DFT results

Pd₅CrAs [P4/mmm, No. 123], (001) slab, terminated by a half-occupied layer of As, with 2 Pd beneath
functional: r²SCAN
outward displacement of the outermost As atoms relative to the slab centre: -0.27 Å

caesium tetrachlorogallate [Pnma, No. 62], (001) slab, Cl-terminated, with Cl and CsCl₂ beneath
functional: r2SCAN+rVV10
outward displacement of the outermost Cl atoms relative to the slab centre: 0.08 Å

dipotassium trisulfide [Cmc2₁, No. 36], (110) slab, K-terminated, with S and S beneath
functional: r2SCAN+rVV10
outward displacement of the outermost K atoms relative to the slab centre: -0.18 Å

ScRh2Ge [I4/mmm], (101) surface, ending in half a plane of Sc over Rh
functional: r²SCAN
outward displacement of the outermost Sc atoms relative to the slab centre: -0.15 Å

Ga₂Ca₃As₄ [Pnnm, No. 58], (100) slab, terminated by a half-occupied layer of Ca, with Ga beneath
functional: r²SCAN
outward displacement of the outermost Ca atoms relative to the slab centre: -0.28 Å

A15 niobium stannide, (211) slab, Nb-terminated, with NbSn beneath
functional: r²SCAN
outward displacement of the outermost Nb atoms relative to the slab centre: -0.32 Å

LiTbSe2 [R-3m], (10-14) surface, ending in LiTbSe2 over LiTbSe2
functional: r²SCAN
outward displacement of the outermost Se atoms relative to the slab centre: 0.05 Å
outward displacement of the outermost Tb atoms relative to the slab centre: -0.16 Å
outward displacement of the outermost Li atoms relative to the slab centre: -0.18 Å

BiLa₂N [P4/nmm, No. 129], (100) slab, BiLa2N-terminated, with BiLa2N beneath
functional: r2SCAN+rVV10
outward displacement of the outermost Bi atoms relative to the slab centre: 0.01 Å
outward displacement of the outermost N atoms relative to the slab centre: -0.17 Å

Ga₂NiLa₅ [Pbam, No. 55], (010) slab, terminated by a half-occupied layer of LaNi, with La beneath
functional: r²SCAN
outward displacement of the outermost La atoms relative to the slab centre: -0.15 Å
outward displacement of the outermost Ni atoms relative to the slab centre: -0.79 Å

alpha-zinc metaphosphate [C2/c, No. 15], (110) slab, O-terminated, with P beneath
functional: r²SCAN
outward displacement of the outermost O atoms relative to the slab centre: 0.04 Å

calcite-type nickel(II) carbonate, (101̄0) slab, O-terminated, with NiCO beneath
functional: r2SCAN+U
outward displacement of the outermost O atoms relative to the slab centre: -0.04 Å

DyCuSi [P63/mmc], (0001) surface, ending in half a plane of Dy over CuSi
functional: r²SCAN
outward displacement of the outermost Dy atoms relative to the slab centre: -0.32 Å

CuTh₂P₃O₁₂ [C2/c, No. 15], (100) slab, terminated by a half-occupied layer of O, with P beneath
functional: r²SCAN
outward displacement of the outermost O atoms relative to the slab centre: -0.84 Å

Sc3Sb2Se [Immm], (001) surface, ending in half a plane of ScSe over Sc
functional: r²SCAN
outward displacement of the outermost Sc atoms relative to the slab centre: -0.39 Å
outward displacement of the outermost Se atoms relative to the slab centre: -0.05 Å

Ru₃Sc₃As₂P [P6̄2m, No. 189], (101̄0) slab, Sc-terminated, with As beneath
functional: r²SCAN
outward displacement of the outermost Sc atoms relative to the slab centre: -0.13 Å

ZnAl4O7 [C2/c], (110) surface, ending in O over Al
functional: r²SCAN
outward displacement of the outermost O atoms relative to the slab centre: 0.07 Å